formula	symmetry	case	theory	remark	result
MgVSiO4	Imma	-	r2SCAN	-	maximum atomic magnetic moment μ_max 2.07 μB; volume magnetization μ0M 0.00 T; min(E_non-FM) − EFM -297 meV per magnetic atom
AgAuF8	C2, #5	-	PBE	-	formation energy from the elements -0.88 eV per atom
InPaO4	P2/c, #13	-	r2SCAN+rVV10	-	net spin moment 0.00 μB per atom
KW3Se3	P63/m, #176	-	r2SCAN+rVV10	-	formation energy from the elements -0.60 eV per atom
TbPd5In4	R-3m, #166	-	PBE	-	formation energy from the elements -0.62 eV per atom
Li2Zn2W3O12	P1	-	r2SCAN	-	formation energy from the elements -2.15 eV per atom
ZrV2N2	P21212, #18	no spin	PBE	-	theoretical electronic band gap 0.00 eV
Rb3Mo2Cl9	R3m, #160	-	r2SCAN+U+rVV10	-	maximum atomic magnetic moment μ_max 2.04 μB; volume magnetization μ0M 0.00 T; min(E_non-FM) − EFM -54 meV per magnetic atom
Ba2Cr3NiAs4	C2/m, #12	-	r2SCAN	-	D_calc 5.97 g/cm^3; cohesive energy 3.79 eV per atom; density of states at the Fermi level 0.58 per eV per atom
NaBC2O6	I-42d, #122	-	r2SCAN	-	mean atomic volume 11.5 Å3/atom
MgIn2Se4	R-3m, #166	-	r2SCAN	-	D_calc 4.83 g/cm^3; decomposition energy ΔEd (compound minus competing phases) -15 meV atom⁻¹; cohesive energy 3.30 eV per atom
CsRbHfF6	Cc, #9	-	r2SCAN	-	theoretical electronic band gap 7.15 eV
Sr7Fe2Se10	C2/m, #12	-	r2SCAN	-	theoretical electronic band gap 0.41 eV
Na2CuMnF6	P21/c	-	r2SCAN	the magnetic order is undecided	maximum atomic magnetic moment μ_max 3.99 μB; volume magnetization μ0M 0.39 T; min(E_non-FM) − EFM -132 meV per magnetic atom
Fe(OH)Cl	Pmc21	-	PBE	-	mean atomic volume 13.9 Å3/atom
LiCrH2	C2/m	-	r2SCAN	-	mean atomic volume 8.6 Å3/atom